Crystal  Symmetry  Case  Theory  Remark  Hole eff. mass (directional harmonic avg.) [m₀]
spinel Mg2SiO4  -  uniaxial [110] strain of -0.8%  mBJ  doubtful  2.622
PtTiRb4Br12  P-3m1  -  PBEsol  doubtful  1.262